Simulation summary

| formula | symmetry | system | theory | remark | calculated smallest direct gap [eV] |
|---|---|---|---|---|---|
| Ti₃SiO₈ | C2/m, monoclinic | (001) biaxial strain, ε = +2% | HSEsol | - | 2.806 |
| CdHgS₂ | R3m, rhombohedral | - | PBE | doubtful: the gap is so narrow that the bands may be crossed or inverted | 0.114 |
| Y₂AsPO₈ | I4̄2d, tetragonal | - | PBEsol | - | 4.480 |
| HfZr2TiO8 | P2/m | - | PBE0 | - | 4.811 |